Calculated properties

When TaScCa2O6 in Fm-3m, no. 225 is calculated with MS-PBEl, the harmonic average of the effective mass of holes over crystal directions is 1.321 m_e.